DFT results

Crystal & Symmetry & Case & Functional & Remark & Result \\
\hline
orthorhombic Hf3Rh2CuGaAl2(010) slab & Amm2, #38 & 6.2 Å thick film & HSE06 & doubtful & density of states N(E) averaged over approximately EF ± 0.2 eV 0.644 states/eV per atom \\
Hf3Zr2S2Se8 & - & P substituting for Se (site 4 of 8) in a sheet, 6.25% P & r2SCAN & - & work function 6.17 eV \\